Calculations on a regular Si-Si bond with added H and NH2 near the interface of SiO2 on Si(001) (model 2) (at a depth of 1.9 Å in the Si from interface 1) with HISS (remark: one site in one model; shallow levels aren't counted; a lower structure may be missing) yield a most stable charge state over the full Si bandgap of 0.00 e.